PBEsol predicts that orthorhombic IrCo3Si8 in No. 65 has a theoretical band gap of 0.00 eV.
r2SCAN predicts that Ba2ScNbSe6 in Fm-3m has a volume of 27.7 Å³/atom.
PET-MAD-S 1.6 (machine-learned potential) predicts that hexagonal NbTaHf2N4 in No. 187 (P-6m2 atomic arrangement with 20% mixed pairs) has a bulk modulus of 243 GPa.
SCAN gives cubic ZrSnSr2O6 in No. 225 a theoretical band gap of 4.95 eV.
MACE-MPA-0 (machine-learned potential) gives GeTaCSn in Pmm2 (remark: doubtful: it relaxed to a cell whose proportions differ from the given one's by over 8%) an energy of formation of 0.44 eV/atom.
SevenNet-l3i5 (machine-learned potential) predicts that trigonal TaTiC in No. 156 (remark: doubtful: the cell is unstable against strain in DFT) has an elastic constant C44 of 57.13 GPa, a Poisson's ratio (Hill average) of 0.305, a longitudinal speed of sound in a polycrystal of 5.290 km/s, a transverse speed of sound in a polycrystal of 2.802 km/s and an elastic Debye temperature of 389.7 K.
PET-MAD-S 1.6 (machine-learned potential) predicts that tetragonal Be2PbGe2 in No. 129 (remark: without LO-TO splitting) has a top optical phonon of 486 cm-1.
LDA predicts that monoclinic SnNiAg2 in No. 6 (remark: doubtful: it includes the strain energy of another functional's geometry) has an energy of formation of 0.06 eV/atom.